Computed values

- CaAu3Zn3 (space group P6_3/m, no. 176), (0001)-oriented surface, d_slab = 6.3 Å: DFT-r2SCAN (remark: doubtful) density of states within about 0.2 eV of the Fermi energy 0.345 states/eV per atom
- NbPd4 (space group I4/m, no. 87), (100)-oriented surface, d_slab = 6.2 Å: WC density of states within about 0.2 eV of the Fermi energy 0.963 states/eV per atom
- Sr2MgZn, (110) thin film, ca. 14 Å thick, in the ordered crystal's own setting: vdW-DF3-opt1 density of states within about 0.2 eV of the Fermi energy 0.830 states/eV per atom
- BaZn2Al (space group R-3m), (11-20) surface, 4.4 Å film: GAM density of states within about 0.2 eV of the Fermi energy 0.532 states/eV per atom
- V3B3C (space group Cmcm), (001) surface, 7.4 Å film: DFT-HSE06 density of states within about 0.2 eV of the Fermi energy 0.334 states/eV per atom
- MgMo2Si2 (space group P4/mbm, no. 127): r²SCAN+SOC density of states within about 0.2 eV of the Fermi energy 0.148 states/eV per atom
- LaBi2Sb2 (space group Cmcm), (001) surface, 4.7 Å film: DFT-HSE06 density of states within about 0.2 eV of the Fermi energy 0.290 states/eV per atom
- Fe4Pd4Ni (space group I4/mmm, no. 139), (001)-oriented surface, d_slab = 3.6 Å: HISS (remark: doubtful: the run may have ended in a false, metastable or unconverged electronic or spin state) density of states within about 0.2 eV of the Fermi energy 0.184 states/eV per atom, spin polarization P close to the Fermi level -7.99 %
- Nb5Mo (space group P4/mmm, no. 123): DFT (LDA) density of states within about 0.2 eV of the Fermi energy 1.186 states/eV per atom
- HfVSe3Te (space group Cm, no. 8), free-standing 2D crystal, 2 ML: rVV10 density of states within about 0.2 eV of the Fermi energy 0.510 states/eV per atom, spin polarization P close to the Fermi level 71.69 %, maximum site-projected spin moment 1.389 Bohr magnetons
- Ru2PtAl3 (space group Cmmm), (010) surface, 12.6 Å film: r²SCAN+D3(BJ) density of states within about 0.2 eV of the Fermi energy 0.340 states/eV per atom
- Nb2Cu (space group I4/mcm, no. 140): DFT-r2SCAN density of states within about 0.2 eV of the Fermi energy 0.817 states/eV per atom